DFT results

Task: estimate the LAK ΔSCF on r2SCAN geometries result for a Zn atom (neighbours O at 1.97, 1.98 and 2.01 Å; H at 1.58 Å; nearest metal Zn at 2.72 Å; 1.58 Å from the defect) at interstitial H (charge -1; as H on metal; nearest metals Zn at 1.6 Å, Zn at 1.8 Å, Zn at 2.2 Å, Zn at 3.3 Å and Zn at 3.3 Å) in amorphous In-Zn-O with In:Zn = 1:5 (remark: not checked against measurements; a learned potential made the glass; usually not the lowest form at this charge; includes a lasting rearrangement of the glass; without the cell's charged background, about 0.2 eV higher per unit of positive charge).
Answer: core-level Zn 2p binding-energy shift (relative to its element's mean in the defect-free film) 0.05 eV